First-principles data

compound & space group & system & method & remark & result \\
\hline
free-standing (110) slab of tetragonal (P42/nmc) HfO$_{2}$ with 6 cation layers & - & indexed with a = 3.6 Å, b = 3.6 Å, c = 5.2 Å, coverage of 2 HCl per 26 Å² on each surface & PBEsol on r²SCAN+rVV10 geometries & not checked against measurements; it may have no barrier to the lower form; the bare film was held to its symmetry; only metastable & energy change from the bare film (per HCl taken up, negative if favorable) -1.565 eV \\
bare Cu(111) & - & reaction C6H6 → C6H5* + H* (by C-H scission), 0.88 nm² cell, gas at 10 Pa & transition-state theory on rev-vdW-DF2//r²SCAN+rVV10 & this method missed its lab check on sticking probabilities; assumes that the H is carried off & log10 of the net rate per site in s⁻¹, ignoring competing reactions (150 °C) -10.2; log10 of the net rate per site in s⁻¹, ignoring competing reactions (250 °C) -7.9; log10 of the net rate per site in s⁻¹, ignoring competing reactions (350 °C) -6.3; log10 of the net rate per site in s⁻¹, ignoring competing reactions (450 °C) -5.1 \\
zinc(II) oxide (ZnO) & - & missing O atom complexed with an Ag substitutional on Zn (VO–AgZn), charge state -1 & r²SCAN & such values missed their lab check, which had only other elements & initial-state Zn 2p binding-energy shift from the perfect crystal (mean over 3 atoms 2.1 Å from the defect's centre) 0.37 eV; initial-state Zn 2p binding-energy shift from the perfect crystal (one atom 3.1 Å from the defect's centre) -0.45 eV; initial-state Zn 2p binding-energy shift from the perfect crystal (one atom 3.5 Å from the defect's centre) -0.48 eV; initial-state Zn 2p binding-energy shift from the perfect crystal (mean over 2 atoms 4.0 Å from the defect's centre) -0.48 eV; initial-state Zn 2p binding-energy shift from the perfect crystal (mean over 2 atoms 4.3 Å from the defect's centre) -0.48 eV \\
Al$_{2}$O$_{3}$ film on the In-terminated InAs(001) substrate & - & Al atom (bonded to 4 O at 1.75 to 1.77 Å; 1.9 Å into the amorphous Al2O3 from the interface) in a stack & HSE06 ΔSCF & atoms' shifts narrowly missed their lab check; one small model of the interface; the frozen core made Al's shifts 12% off in test molecules & core-level Al 2p binding-energy shift (relative to the mean line inside the amorphous Al2O3) -0.74 eV \\
a-InGaZnO$_{4}$ at a low density of 4.75 g/cm³ & - & O atom (bonded to 2 In and 1 Zn; 3.18 Å from the defect) at an O vacancy holding one H (charge -1; as H on metal; the missing O was bonded to 1 In, 1 Ga and 1 Zn; nearest metals Zn at 1.6 Å, Ga at 2.0 Å, In at 2.5 Å, Ga at 3.2 Å and Zn at 3.7 Å) & LAK on r²SCAN geometries & such values missed their lab check; a learned potential made the glass; metals trap two of the electrons, and in HSE06 such forms are almost never as stable as charge +1 & quadrupole coupling C_Q of ¹⁷O 5.18 MHz \\
the reaction CHNH2* → NH2* + CH* on Ni(111) & - & - & rev-vdW-DF2 & not checked against measurements & reaction energy (each species adsorbed separately) -0.47 eV \\
SiO$_{2}$ glass of ordinary density modelled by the bond-switching method & - & one Ar atom, energetically preferred site in one glass model, centered 3.25 Å from the nearest atom of the unperturbed network, closest approach Ar–O at 3.27 Å, guest at rest & r²SCAN+rVV10 & the glass is a bond-switching model & harmonic wavenumber of the guest with the glass held still (highest mode) 70 cm-1; harmonic wavenumber of the guest with the glass held still (2nd highest mode) 20 cm-1 \\
gaseous WCp(CO)2(NO) & - & name: dicarbonyl(cyclopentadienyl)(nitrosyl)tungsten & ωB97X-D3(BJ) & - & Hirshfeld charge on the W atom 0.21 e; Hirshfeld charge on the cyclopentadienyl ligand 0.09 e; Hirshfeld charge on each carbonyl ligand -0.05 e; Hirshfeld charge on the nitrosyl ligand -0.19 e \\
formation of Ga(OH)$_{3}$(H$_{2}$O) and ZnCl(OH)(H$_{2}$O)$_{2}$ from HCl and Zn(OH)(OGa(OH)$_{2}$(H$_{2}$O))(H$_{2}$O)$_{2}$ in aqueous solution & - & 1 M undissociated species in pure water, implicit solvent only & ωB97M-V/C-PCM//B3LYP-D4 & checked against only a few measurements & Gibbs energy of reaction at 25 °C -24.2 kJ/mol \\
the reaction Ti(CH3)Cl3* → Ti(CH2)Cl3* + H* on N/Ti-terminated TiN(100) & - & - & harmonic transition-state theory on rev-vdW-DF2 & this method missed its lab check on barriers & log10 of the forward rate constant in s⁻¹ (200 °C) -1.0; log10 of the forward rate constant in s⁻¹ (300 °C) 1.4; log10 of the forward rate constant in s⁻¹ (400 °C) 3.1; log10 of the backward rate constant in s⁻¹ (300 °C, per site at unit coverages) 9.4; log10 of the reaction probability per collision from the gas (300 °C) 0.0 \\
2% biaxially compressed free-standing ML 2H-WSe$_{2}$ containing one Re_W defect & - & - & HSE & such sites, shapes and spins missed their lab check & net spin moment (charge +1) 0.0 μB; distance from the Re atom to its nearest neighbour, Se (charge +1) 2.49 Å; Bader charge of the Re atom (charge +1) 0.62 e; net spin moment (charge 0) 1 μB; distance from the Re atom to its nearest neighbour, Se (charge 0) 2.46 Å; Bader charge of the Re atom (charge 0) 0.66 e \\
amorphous Ga-Zn oxide (Ga:Zn = 1:5) & - & O atom (bonded to 4 Zn; 3.00 Å from the defect) at an O vacancy (charge 0; the missing O was bonded to 4 Zn; nearest metals Zn at 1.5 Å, Zn at 1.7 Å, Zn at 2.0 Å, Zn at 2.1 Å and Zn at 2.8 Å) & r²SCAN & such values missed their lab check; a learned potential made the glass & quadrupole coupling C_Q of ¹⁷O 2.37 MHz; field-gradient asymmetry η 0.17 \\
a-Ga-Zn-O (cation ratio Ga:Zn = 1:2) & - & O atom (bonded to 3 Zn; 2.73 Å from the defect) at an O vacancy holding two H (charge +2; as one H on metal and a hydroxyl; the missing O was bonded to 1 Ga and 3 Zn; nearest metals Ga at 1.9 Å, Zn at 1.9 Å, Zn at 2.1 Å, Zn at 2.8 Å and Zn at 3.3 Å) & HSE06 on r²SCAN geometries & such values missed their lab check; a learned potential made the glass & quadrupole coupling C_Q of ¹⁷O 5.04 MHz \\
cubic nickel monoaluminide (NiAl) & Pm$\bar{3}$m, no. 221 & pair of substitutional titanium atoms on the Al sublattice, CsCl type structure, 108-site supercell, 4.99 Å apart, on lattice sites 4.96 Å apart, sharing 1 host neighbour & PBEsol on rescaled r²SCAN geometries & not checked against measurements & binding energy (positive if they attract) -0.068 eV \\
monoclinic Hf$_{0.5}$Zr$_{0.5}$O$_{2}$, space group P21/c, with Ti substituted on 6.25% of the cation sublattice & - & in-plane cell vectors of the polar phase's (111) plane scaled by +2% biaxial strain, own orientation of lowest energy, one special quasi-random Hf$_{15}$Zr$_{15}$Ti$_{2}$O$_{64}$ cell & r²SCAN+rVV10 & not checked against measurements & shortest edge of the pseudocubic cell 4.936 Å; middle edge of the pseudocubic cell 5.103 Å; longest edge of the pseudocubic cell 5.301 Å \\
amorphous InGaZnO_x (In/Ga/Zn molar ratio 3/1/1) & - & In atom (bonded to 5 O at 2.10 to 2.27 Å), quenched sample no. 3, free of defects & r²SCAN with semicore states & such values missed their lab check, which had only other elements; a learned potential made the glass & quadrupole coupling C_Q of ¹¹⁵In 210 MHz \\